Calculated properties

At the DFT (r2SCAN) level, orthorhombic ordered Ta0.5Nb0.5W3 (010) in #44 (film 9.0 angstroms in thickness) shows a surface energy γ of 3.3 J m⁻².

At the BEEF-vdW level, a (100)-oriented surface of orthorhombic lanthanum manganese nitride (La3Mn2N5) in #71 (film 7.2 angstroms in thickness) (remark: not the ground state; doubtful: it includes the strain energy of another functional's geometry) shows a surface energy γ of 1.4 J m⁻².

According to hybrid DFT (HSE06), a (100)-oriented surface of tetragonal calcium rhodium silicide (CaRhSi) in #129 (film 8.2 angstroms in thickness) (remark: doubtful: it includes the strain energy of another functional's geometry) has a surface energy γ of 1.2 J m⁻².

According to DFT (PBEsol), the (001) surface of ZrPdGe in Pnma (15.4 Å film) has a surface energy γ of 2.4 J m⁻².

According to MACE-MPA-0 (machine-learned potential), a (110)-oriented surface of tetragonal cadmium tin telluride (CdSn3Te4) in #123 (film 15.5 angstroms in thickness) has a surface energy γ of 0.2 J m⁻².

According to hybrid DFT (HSE06), monoclinic Hf-Ni-Cu compound Hf2Ni3Cu4 (001) in #12 (film 6.0 angstroms in thickness) (remark: doubtful: it includes the strain energy of another functional's geometry) has a surface energy γ of 1.6 J m⁻².

At the DFT (LDA) level, a (010)-oriented surface of orthorhombic calcium platinum phosphide (Ca2PtP) in #38 (film 6.4 angstroms in thickness) (remark: doubtful: it includes the strain energy of another functional's geometry) shows a surface energy γ of 1.1 J m⁻².

According to DFT (r2SCAN), a (001)-oriented surface of orthorhombic Mo2C (molybdenum hemicarbide) in #58 (film 10.5 angstroms in thickness) has a surface energy γ of 3.2 J m⁻².

At the MS1 level, tetragonal Ir-Pd compound Ir8Pd (110) in #139 (film 11.5 angstroms in thickness) (remark: doubtful: it includes the strain energy of another functional's geometry) shows a surface energy γ of 3.5 J m⁻².

According to PET-OMat-S (machine-learned potential), the (110) surface of Co3PdNi2 in P4/mmm (5.3 Å film) has a surface energy γ of 2.1 J m⁻².

At the DFT (PBEsol) level, orthorhombic Mg-La-Pt compound Mg2LaPt (010) in #63 (film 10.3 angstroms in thickness) shows a surface energy γ of 0.9 J m⁻².

At the DFT (r2SCAN) level, orthorhombic V-Ni compound V2Ni3 (100) in #63 (film 6.3 angstroms in thickness) shows a surface energy γ of 2.8 J m⁻².